{"formula": "Ba-Cd-Al compound Ba₅CdAl₅", "sg": "No. 187", "xc": "r2SCAN, for the best-conducting or the mean polarisation", "remark": "above a zero of ε1 at 0.37 eV that is too damped to count", "Epl of the lowest plasmon mode (best-conducting or average polarization) [eV]": 9.70}
{"formula": "YAB (YAl3(BO3)4)", "sg": "R32", "case": "(10-11) surface", "xc": "DFT (r2SCAN)", "surface energy σ [J m⁻²]": 1.03}
{"formula": "CrB-type ZrPt(131) surface", "xc": "r2SCAN+rVV10", "work function [eV]": 3.86}
{"formula": "PbGa2O5", "sg": "Cmcm", "case": "gap: HSE06, wavelength: 589, thickness: 500", "xc": "r2SCAN with independent particles and HSE06's gap, at 589 nm", "refractive index at 589 nm (for photon energies below the direct gap)": 2.13, "optical birefringence at λ = 589 nm (provided ħω is below the direct bandgap)": 0.196}
{"formula": "Li-Rh-Zn compound Li₁₂RhZn₆", "sg": "No. 148", "xc": "r2SCAN+rVV10", "density ρ [g/cm3]": 3.13, "ΔE vs. competing phases [meV per atom]": 34, "cohesive energy per atom [eV/atom]": 1.99, "total density of states (TDOS) at EF [per eV per atom]": 0.38}
{"formula": "LuYO₂(O₂)", "sg": "No. 156", "case": "(0001) surface", "xc": "DFT (r2SCAN)", "remark": "may be polar", "surface energy σ [J m⁻²]": 1.20}
{"formula": "PdSeS", "sg": "No. 19", "case": "temperature: 300", "xc": "HSE06+D3", "largest principal value of the lattice thermal conductivity tensor at room temperature (HSE06, phonon BTE) [W/m-K]": 25.87, "average isotopically pure lattice thermal conductivity at room temperature (BTE, HSE06) [W/m-K]": 18.19, "Γ_4ph/Γ_total of heat-carrying modes (300 K, BTE, HSE06) [%]": 6.7, "phonon MFP at 50% of cumulative κL at room temperature from the HSE06 Boltzmann transport equation [nm]": 112.3, "BTE-calculated a-axis lattice thermal conductivity κL at room temperature at the HSE06 level [W/m-K]": 22.32, "bb component of the lattice thermal conductivity tensor at room temperature (BTE with HSE06 force constants) [W/m-K]": 25.87}
{"formula": "Zn2SnGeN4", "sg": "Pc", "xc": "hybrid DFT (HSE06)", "cell volume per atom [Å³ per atom]": 12.4}
{"formula": "NiAs-type MgTe", "sg": "P63/mmc", "xc": "HSEsol", "magnetic moment per atom [Bohr magnetons per atom]": 0.00}
{"formula": "lithium aluminum diselenide", "sg": "No. 122", "xc": "hybrid DFT (HSE06)", "largest principal value of the lattice thermal conductivity tensor at room temperature (HSE06, phonon BTE) [W/m-K]": 14.43}
{"formula": "La3YO6", "sg": "R-3", "xc": "HSE06, of the electrons alone, at long wavelengths", "double refraction": 0.024, "refractive index n": 1.925}
{"formula": "Ti-Mo compound TiMo₄", "sg": "No. 87", "case": "spin-orbit: if heavy", "xc": "phonons alone in r2SCAN, at 300 K", "resistivity due to electron-phonon scattering at room temperature [μΩ-cm]": 7.68, "electron mean free path λ (300 K) [nm]": 12.1}
{"formula": "CuInF₆ (copper indium fluoride)", "sg": "No. 148", "xc": "r2SCAN+U", "modulus of rigidity [GPa]": 34, "Young's modulus E [GPa]": 78}
{"formula": "Sr2GaNbO6", "sg": "I4/m", "case": "(103) surface", "xc": "DFT (r2SCAN)", "surface energy σ [J m⁻²]": 1.31}
{"formula": "Nb₂Te₂Se", "sg": "No. 12", "xc": "r2SCAN+rVV10", "ΔEf [eV/atom]": -0.71}
{"formula": "ordered ZnSe₀.₂S₀.₈", "sg": "No. 119", "xc": "r2SCANh", "remark": "without LO-TO splitting", "highest phonon wavenumber at q = 0 (without LO–TO splitting) [cm⁻¹]": 337}